Calculated properties

gaseous Si(NEt2)2, name: bis(diethylamido)silicon; binary-encounter-Bethe (BEB) theory on G0W0 levels//ωB97X-D3(BJ) (remark: this method missed its lab check); peak total electron-impact ionization cross section: 32.5 Å²
an N vacancy near the interface of SiO2 on GaN(1-100), 4.4 Å into the GaN from interface 1, at a site bonded to 4 Ga; TASK (remark: one site in one model; a metastable level in HSE06; the same calculation in HSE06 missed its lab check); transition level above valence band of GaN (+3/+2): 0.00 eV